r2SCAN+SOC predicts that Cu_Ag in SrAu2Ag2 (space group I4/mmm) (1 in 10) has a N(E) within ~0.4 eV of EF of 0.327 states/eV per atom.
WC predicts that Cd_Ga (next to 4 Ir) in Ir2RhGa6 (space group P-3m1) (1 in 24) has a N(E) within ~0.4 eV of EF of 0.416 states/eV per atom.
PBEsol predicts that Vac_Y^{×} (14-fold site) in Y3AlN (space group Cmcm) (30-atom cell) has a N(E) within ~0.4 eV of EF of 0.739 states/eV per atom.
PBEsol gives Ir7Cu (space group Fm-3m) a N(E) within ~0.4 eV of EF of 1.184 states/eV per atom.
HSE06 predicts that Ag substituting for In (8-fold site) in In10Sn4Bi (space group I4/m) (1 in 20) has a N(E) within ~0.4 eV of EF of 0.327 states/eV per atom.
r2SCAN+D3(BJ)-ATM gives S substituting for C (next to 2 Hf, 3 Ta and 1 V) in HfTa4VC4 (space group P2/m) (1 in 16) a N(E) within ~0.4 eV of EF of 0.355 states/eV per atom.
HSE06 gives Vac_W^{×} in Nb6WRh (space group I4/mmm) (32-atom cell) a N(E) within ~0.4 eV of EF of 0.654 states/eV per atom.
optPBE-vdW gives Pt_Ir in Ba2IrBiN (space group P4/mmm) (1 in 6) a N(E) within ~0.4 eV of EF of 0.411 states/eV per atom.
HISS gives Ga_Al (site 3 of 3) in La2Au3Al4Ge (space group C222) (1 in 12) a N(E) within ~0.4 eV of EF of 0.298 states/eV per atom.
PBEsol gives Vac_Si^{×} (site 3 of 3) in Sr2Pt3GaSi4 (space group P-4m2) (30-atom cell) a N(E) within ~0.4 eV of EF of 0.423 states/eV per atom.
HSE06 predicts that Vac_Mo^{×} (site 3 of 4) in TaMo15 (space group Pm-3m) (32-atom cell) has a N(E) within ~0.4 eV of EF of 0.469 states/eV per atom.
HSE06 predicts that Ni_Al in Ti4AlC3 (space group P6_3/mmc) (25% Ni) has a N(E) within ~0.4 eV of EF of 0.230 states/eV per atom.
r2SCAN predicts that As_S^{×} in USAs (space group P4/nmm) (24-atom cell) has a N(E) within ~0.4 eV of EF of 0.875 states/eV per atom, a spin polarization ratio near the Fermi energy of 82.05 %, a net spin magnetic moment per cell of 20.61 μB and a largest single-site spin moment (m_max) of 2.355 μB.
r2SCAN gives Ge_Al (next to 6 Ag, 7 Al and 1 Y) in YAg5Al7 (space group C2) (1 in 14) a N(E) within ~0.4 eV of EF of 0.240 states/eV per atom.
HSE06 gives Mo_Bi in Y3Bi2S (space group P-3m1) (1 in 8) a N(E) within ~0.4 eV of EF of 0.229 states/eV per atom.
r2SCAN+SOC gives Vac_Cu^{×} (6-fold site) in Hf3Cu6Ga5 (space group C2/m) (28-atom cell) a N(E) within ~0.4 eV of EF of 0.346 states/eV per atom.
WC predicts that Li_Cu in B11 TiCu (25% Li) has a N(E) within ~0.4 eV of EF of 0.650 states/eV per atom.
r2SCAN+D3(BJ)-ATM predicts that La3InO3 (space group C2/m) (remark: doubtful) has a N(E) within ~0.4 eV of EF of 0.261 states/eV per atom.
HSEsol predicts that Hf_Sc (site 1 of 3) in Sc3ZrGe2C2 (space group P3m1) (1 in 12) has a N(E) within ~0.4 eV of EF of 0.204 states/eV per atom.
MS-PBEl gives Fe_Pd in A15 V3Pd (space group Pm-3n) (12.5% Fe) a N(E) within ~0.4 eV of EF of 1.185 states/eV per atom.
LDA gives H_i^{×} in NiCu3 (space group I4/mmm) (32-atom cell) a N(E) within ~0.4 eV of EF of 0.529 states/eV per atom.
TM gives Zr2V3Ir (space group P63/mmc) a N(E) within ~0.4 eV of EF of 1.031 states/eV per atom.
PBEsol gives Co_Pd (site 1 of 5) in NbPd14Zn (space group P4/mmm) (1 in 28) a N(E) within ~0.4 eV of EF of 1.044 states/eV per atom, a spin polarization ratio near the Fermi energy of -9.20 %, a net spin magnetic moment per cell of 2.992 μB and a largest single-site spin moment (m_max) of 2.201 μB.
HSE06 predicts that Ag_Cu (7-fold site) in Sc3Cu7Zn2 (space group R-3m) (4.76% Ag) has a N(E) within ~0.4 eV of EF of 0.510 states/eV per atom.